When Au2CdPdZn4 (R-3m) is calculated with PET-OMat-S (machine-learned potential), the volume is 16 Å³ per atom.
When C (Fd-3m) (+3% biaxial strain in the (001) plane) is calculated with AIREBO (force field) (remark: without LO-TO splitting), the highest zone-center phonon is 1561 cm⁻¹. Experiment gives unstrained C (diamond, Fd-3m) a highest zone-centre phonon of 1332 cm⁻¹ (single crystal, Raman).
We ran PBE on Al3N8Sc5 (P2/m) and found that its density is 4.163 g/cm³, its mean distance to the nearest neighbour is 2.151 Å, its lattice constant a is 5.344 Å, its lattice constant b is 3.090 Å, its lattice constant c is 10.23 Å and its β of the conventional cell is 99.50 °.
We ran PBE on O6PbSr2Zr (P4/mmm) (in the Ba2ZrPbO6 lattice) and found that its mean distance to the nearest neighbour is 2.293 Å and its mean distance from the Sr site to its 12 nearest neighbours is 3.026 Å.
We ran PBE on Co3O6PdPt2 (C2/m) ((001) plane strained biaxially by +2.4%, remaining dimensions unchanged) and found that its density of states within about 0.4 eV of the Fermi level is 0.310 states/eV per atom.
We ran PBEsol on Ba2O6TiZr (P4/mmm) (pressurized to 4.5 GPa) and found that its lattice constant a is 4.062 Å, its lattice constant c is 8.064 Å, its density is 6.360 g/cm³, its mean distance to the nearest neighbour is 2.156 Å, its shortest distance from Zr to its first shell of neighbours is 2.031 Å and its longest distance from Zr to its first shell of neighbours is 2.102 Å.
When MgP2Ru (R3m) (pressurized to 2 GPa) is calculated with PW91, the density of states within about 0.2 eV of the Fermi level is 0.849 states/eV per atom and the mean Fermi velocity is 3.429 10⁵ m/s.
When Si3W2Zr3 (P6_3/mcm) is calculated with PBEsol, the formation energy is -0.7 eV per atom.
We ran PBE+D3(BJ) on MoS2Se2Ti (P3m1) (+0.5% [11-20] uniaxial strain) and found that its mean transverse strain is -0.109 %.
When fluorite-type Al2Au (+1% [111] uniaxial strain, lateral dimensions fixed) is calculated with r2SCAN, the mean distance to the nearest neighbour is 2.609 Å, the shortest distance from Al to its first shell of neighbours is 2.609 Å and the longest distance from Al to its first shell of neighbours is 2.618 Å.
When AsIn2P (P-4m2) (-2% [001] uniaxial strain) is calculated with PBEsol, the lattice constant a is 4.260 Å, the lattice constant c is 5.858 Å, the density is 5.242 g/cm³, the mean distance to the nearest neighbour is 2.571 Å, the shortest distance from P to its first shell of neighbours is 2.556 Å and the longest distance from P to its first shell of neighbours is 2.556 Å.
We ran PBEsol on Hg2Se3TeZn2 (Pm) (-2.4% [100] uniaxial strain) and found that its volume is 27 Å³ per atom.